* HfCl₄ bound to hydroxylated monoclinic HfO₂(1̄11), areal OH densities: terminal 2.3/nm², bridging 2.3/nm², coverage 0.76 per nm², intact: r²SCAN+rVV10 (remark: partly dissociated, with a bond stretched by over 18%; at best metastable, as a reacted form is lower in r2SCAN+rVV10; a bond of the surface opens) adsorbate charge state from Bader charge analysis (net charge, electron gain negative) -0.10 e, change in vacuum level on adsorption 1.01 eV
* cyclo[C(CCH)CCHCHCHCH] adsorbed on Mo(110) precovered with 10.7 O per nm², 1.12 nm² cell: rev-vdW-DF2 (remark: the layer rearranges into a higher form than its reference, and a lower one may exist; the layer has a lower arrangement that the search missed) sum of net atomic Bader charges over the adsorbate -1.21 e, adsorption-induced work function change -0.72 eV, upper end of the adsorbate's harmonic vibrational spectrum 3153 cm⁻¹
* atomic O adsorbed on bare α-MoO3(010), coverage 0.77 per nm²: r²SCAN+rVV10 adsorbate charge state from Bader charge analysis (net charge, electron gain negative) -0.39 e, change in vacuum level on adsorption 0.05 eV, absolute Hirshfeld spin moment of the adsorbate 0.00 μB
* AlH(CH3) adsorbed on Al/Co-terminated CoAl(110): rev-vdW-DF2 sum of net atomic Bader charges over the adsorbate 0.69 e, ΔΦ (after minus before adsorption) at one adsorbate per 0.91 nm² -0.32 eV, upper end of the adsorbate's harmonic vibrational spectrum 3024 cm⁻¹
* CN adsorbed on Ru(0001) precovered with 9.8 O per nm², 1.02 nm² cell: rev-vdW-DF2 sum of net atomic Bader charges over the adsorbate -0.61 e, adsorption-induced work function change 0.14 eV, upper end of the adsorbate's harmonic vibrational spectrum 1771 cm⁻¹
* SiH₂ adsorbed on the Si-terminated NiSi₂(111) surface: rev-vdW-DF2 sum of net atomic Bader charges over the adsorbate 0.16 e, ΔΦ (after minus before adsorption) at one adsorbate per 1.15 nm² -0.06 eV, upper end of the adsorbate's harmonic vibrational spectrum 2151 cm⁻¹
* RhCl(PF3) adsorbed on Rh(111) precovered with 2.0 CN per nm², 1.01 nm² cell: rev-vdW-DF2 sum of net atomic Bader charges over the adsorbate 0.24 e, adsorption-induced work function change -0.27 eV, upper end of the adsorbate's harmonic vibrational spectrum 850 cm⁻¹
* Ta((CH3)3CN)(N(CH3)2)2 adsorbed on N-terminated ε-TaN(10-11): rev-vdW-DF2 sum of net atomic Bader charges over the adsorbate -0.26 e, ΔΦ (after minus before adsorption) at one adsorbate per 1.96 nm² -0.82 eV, upper end of the adsorbate's harmonic vibrational spectrum 3064 cm⁻¹
* H₂S/fluorinated α-Al₂O₃(0001) (15.3 bridging F nm⁻²), coverage 0.73 per nm², intact: r²SCAN+rVV10 adsorbate charge state from Bader charge analysis (net charge, electron gain negative) 0.01 e, change in vacuum level on adsorption -0.01 eV
* Ru(CH₃CH(CH₂)CH₃)Cl₃ surface species on the Al-terminated (100) facet of RuAl: rev-vdW-DF2 sum of net atomic Bader charges over the adsorbate -2.43 e, ΔΦ (after minus before adsorption) at one adsorbate per 1.07 nm² 0.45 eV, upper end of the adsorbate's harmonic vibrational spectrum 3044 cm⁻¹
* tBuCOOH adsorbed on diamond(100)-(2×1), with one H on each dimer atom, coverage 0.99 per nm², intact: r²SCAN+rVV10 adsorbate charge state from Bader charge analysis (net charge, electron gain negative) -0.02 e, change in vacuum level on adsorption -0.21 eV
* BuSH adsorbed on amorphous SiO2 with 4.1 Si-CH3 per nm², coverage 0.69 per nm², intact: r²SCAN+rVV10 (remark: one small patch, and a learned potential made the glass) adsorbate charge state from Bader charge analysis (net charge, electron gain negative) 0.03 e, change in vacuum level on adsorption 0.12 eV